Calculated properties

CrNb$_5$N$_6$ (#12)
functional: DFT-HSE06
remark: not the ground state
total magnetic moment per atom: 0.2 μ_B/atom

Pb4SnS3Se2 (I4/mmm)
functional: DFT-HSE06
a-axis lattice constant: 4.259 Å
cell parameter along the c axis: 30.11 Å
ρ: 7.306 g/cm³
average distance from each atom to its closest neighbor: 2.953 Å
d$_{min}$(Sn–first shell): 2.971 Å
longest Sn–neighbour distance in the first coordination sphere: 3.012 Å

Al$_2$CrTa$_3$C$_2$ (#156), +1% equibiaxial strain in (0001)
functional: HISS
volume: 13 Å³ per atom

Pt$_5$CrP (#123), ferromagnetic order
functional: DFT (LDA)
remark: doubtful: it includes the strain energy of another functional's geometry
formation energy: -0.3 eV atom⁻¹

SnHf$_4$S$_9$Se (#156), at 6 GPa
functional: rev-vdW-DF2
theoretical lowest direct band-gap energy E$_{dir}$: 1.273 eV

GdTe$_2$ (#129), under uniaxial strain of +2% in the [001] direction
functional: DFT-PBEsol
remark: doubtful
electronic density of states near the Fermi level (within about 0.2 eV): 0.974 states/eV per atom

ReHf$_2$S$_3$Se$_3$ (#8), +1% equibiaxial strain in (001)
functional: HISS
theoretical band-gap energy: 0.0 eV

UFeS3 (#63)
functional: DFT-HSE06
remark: doubtful
theoretical band-gap energy: 0.7 eV